First-principles data

formula, symmetry, system, method, result
TiNbVN3, Imm2, -, DFT-LDA, unit-cell parameter a 2.954 Å; unit-cell edge length b 4.212 Å; c 8.956 Å; density 6.965 g cm⁻³; nearest-neighbor distance averaged over all atoms 2.064 Å; shortest center-to-vertex distance in the Ti coordination polyhedron 2.030 Å
As2Cl2VW, P-6m2, -, PBE+D3(BJ), unit-cell parameter a 2.969 Å; c 13.63 Å; density 7.272 g cm⁻³; nearest-neighbor distance averaged over all atoms 2.547 Å; shortest center-to-vertex distance in the Cl coordination polyhedron 2.526 Å; d_max from Cl to its first coordination shell 2.526 Å
AgBr6K2W, Fm-3m, under 4 GPa, DFT (PBEsol), unit-cell parameter a 10.25 Å; density 5.236 g cm⁻³; nearest-neighbor distance averaged over all atoms 2.734 Å; shortest center-to-vertex distance in the K coordination polyhedron 3.625 Å; d_max from K to its first coordination shell 3.625 Å; volume change -8.818 %
N2TaW, Pmm2, "(100) biaxial strain, ε = +3%", DFT (PBE), unit-cell parameter a 2.843 Å; unit-cell edge length b 3.000 Å; c 5.194 Å; density 14.73 g cm⁻³; nearest-neighbor distance averaged over all atoms 2.238 Å; shortest center-to-vertex distance in the W coordination polyhedron 2.234 Å